First-principles data

formula & space group & case & functional & calculated minimum vertical band gap [eV] \\
\hline
ordered AlTe$_{0.25}$Se$_{0.5}$S$_{0.25}$ & P3m1 & -0.8% [1$\bar{1}$00] uniaxial strain & PBE+D3(BJ) & 1.189 \\
Ga5AlN6 & P31m & +4.5% biaxial strain in the (0001) plane, other dimensions held & HSE06@PBE & 2.788 \\